Computed values

With DFT-r2SCAN, we obtain for an O atom (bonded to 2 In and 2 Zn; 3.26 Å from the defect) at interstitial H (charge +1; as a hydroxyl; nearest metals Zn at 2.3 Å, Zn at 2.5 Å, In at 2.5 Å, In at 2.7 Å and In at 2.9 Å) in amorphous mixed oxide of indium, gallium and zinc in the atomic proportions 5:1:6 (remark: not checked against measurements; a learned potential made the glass; without the cell's charged background, about 0.2 eV higher per unit of positive charge; with the core hole its sign may differ) an initial-state O 1s binding-energy shift (relative to its element's mean in the defect-free film) of 0.03 eV and an initial-state O 1s binding-energy shift (relative to the same atom without the defect) of 0.12 eV.
With DFT-r2SCAN, we obtain for an O atom (bonded to 1 In, 2 Ga and 1 Zn; 2.60 Å from the defect) at an O vacancy holding one H (charge +1; as H on metal; the missing O was bonded to 1 In, 1 Ga and 1 Zn; nearest metals Zn at 2.0 Å, Ga at 2.0 Å, In at 2.5 Å, Ga at 2.7 Å and Ga at 3.1 Å) in InGaZnO₄ (amorphous) (remark: not checked against measurements; a learned potential made the glass; without the cell's charged background, about 0.2 eV higher per unit of positive charge; with the core hole its sign may differ) an initial-state O 1s binding-energy shift (relative to its element's mean in the defect-free film) of 0.38 eV and an initial-state O 1s binding-energy shift (relative to the same atom without the defect) of 0.15 eV.